First-principles data

Crystal & Symmetry & System & Method & Remark & Result \\
\hline
Cd4 Po2 S1 Se1 & I$\bar{4}$ & - & r²SCAN & - & mass density 6.300 g/cm3; avg. NN distance r$_{NN}$ 2.667 Å; a 6.382 Å; c lattice constant 12.67 Å; average nearest-neighbor distance around S (CN = 4) 2.569 Å; average nearest-neighbor distance around Se (CN = 4) 2.671 Å \\
La1 Lu5 Nb2 O14 & C2/m & - & SevenNet-0 (machine-learned potential) & - & volume 13.0 Å³ per atom \\
D019 MoCo$_3$ & P6$_3$/mmc & Mo-site As, 1 in every 6 substituted & HSE & - & N(E) within ~0.4 eV of E$_F$ 0.427 states/eV per atom; spin polarization P close to the Fermi level 9.80 %; net μ$_{spin}$ per cell 35.23 μB; maximum site-projected spin moment 2.163 μB \\
(110)-oriented In2 La2 Pd1 surface & C2/m & 11.2 Å thick film & r²SCAN & - & avg. NN distance r$_{NN}$ 2.818 Å; film thickness (nucleus to nucleus) 10.32 Å; minimum interatomic distance 2.692 Å \\
Cr4 Nb5 Ta7 & P$\bar{4}$3m & - & AM05 & doubtful: it includes the strain energy of another functional's geometry & mixing energy relative to Nb$_3$Cr and Ta$_3$Cr in the Fm$\bar{3}$m structure -19.41 meV atom⁻¹ \\
Mg3H4Si2O9 & P31m & sheet, 2 layers & r2SCAN+rVV10 & doubtful & IP 0.80 eV \\
B1 Co4 U1 & P6/mmm & - & GGA-PBEsol & doubtful & a 4.799 Å; c lattice constant 6.852 Å \\
(010)-oriented Cu2 Ge1 Te3 surface & Imm2 & 12.6 Å thick film & GGA-PBEsol & - & surface energy per unit area 0.38 J m-2 \\
MgZnSi2P4 & I-4 & - & HSE & - & enthalpy of formation -0.42 eV atom⁻¹ \\
In1 Pd3 & Pmmn & In-site Zn, 1 in every 8 substituted & r²SCAN & - & N(E) within ~0.4 eV of E$_F$ 0.484 states/eV per atom \\
beta-HCoO$_2$ & - & - & DFT-LDA & - & computed band gap 0.67 eV \\
(110)-oriented Ge1 Si3 V1 W1 surface & P4mm & 6.8 Å thick film & r²SCAN & - & computed band gap 0.00 eV \\
Mg1 Ni2 O5 & C222$_1$ & neutral interstitial Mg, cell size N$_{atoms}$ = 32 & r2SCAN+rVV10 & doubtful: the moment doesn't fit the electron count, so bands are partly filled on this k-mesh & net μ$_{spin}$ per cell 0.667 μB; maximum site-projected spin moment 1.094 μB \\
Ni2 Rh1 Sc4 Zn1 & R$\bar{3}$m & Zn-site Ga, 1 in every 4 substituted & BEEF-vdW & - & N(E) within ~0.4 eV of E$_F$ 0.719 states/eV per atom \\
Cd1 S2 Zn1 & - & (110) slab, ~10 Å thick ({21-30} of the parent hexagonal lattice), outermost S replaced by O & HISS & - & computed minimum direct band gap 3.533 eV \\
Cd2STe & Pmc21 & (010) surface, 7.5 Å film & r²SCAN & - & IP 5.42 eV \\
Sr5Tl3 & Fmmm & neutral Tl vacancy (10-fold site), 32-atom cell & HSEsol & - & N(E) within ~0.4 eV of E$_F$ 0.889 states/eV per atom \\
Au1 Ni4 Tm1 & F$\bar{4}$3m & neutral Au antisite on the Tm site, cell size N$_{atoms}$ = 24 & HSE & - & N(E) within ~0.4 eV of E$_F$ 0.376 states/eV per atom; spin polarization P close to the Fermi level -31.96 %; maximum site-projected spin moment 1.889 μB \\
Ta2CN & P-6m2 & neutral N interstitial, 32-atom cell & r²SCAN & - & maximum host-atom displacement Δr$_{max}$ 1.942 Å \\
(010)-oriented Hf1 K1 O3 surface & C2/c & 11.4 Å thick film & rMS-RPBEl & doubtful: it includes the strain energy of another functional's geometry & surface energy per unit area 1.14 J m-2 \\
Hf2Ni4ZnAl & P-3m1 & (10-10) surface, 7.0 Å film & r²SCAN & - & surface energy per unit area 2.59 J m-2 \\
Be1 Cd1 Se2 & Pmn2$_1$ & Be-site B, 1 in every 8 substituted & r2SCAN-L & doubtful: it includes the strain energy of another functional's geometry & substitutional energy 3.75 eV \\
ZrTiCu & I4mm & (100) surface, 9.2 Å film & PET-OMat-S (machine-learned potential) & - & surface energy per unit area 1.86 J m-2 \\
Ru1 V7 & Im$\bar{3}$m & neutral vanadium antisite on the Ru site, cell size N$_{atoms}$ = 32 & r2SCAN+SOC & - & N(E) within ~0.4 eV of E$_F$ 1.315 states/eV per atom \\